When GaPd$_{2}$Sm [No. 62] is calculated with r²SCAN, the optical reflectivity R at 450 nm is 51 %, the optical reflectivity R at 550 nm is 51 %, the optical reflectivity R at 633 nm is 54 % and the optical reflectivity R at 650 nm is 54 %.
We ran HSE on CrCaBaF$_{7}$ [No. 14] and found that its calculated electronic band gap is 5.8 eV.